DFT results

compound & symmetry & functional & states at the Fermi level per eV per atom of its element (La 5d) & states at the Fermi level per eV per atom of its element (La 4f) & states at the Fermi level per eV per atom of its element (Co 3d) & states at the Fermi level per eV per atom of its element (Ni 3d) \\
\hline
La12Co6Ni & Im-3 & DFT (r2SCAN) & 0.76 & 0.083 & 0.66 & 0.51 \\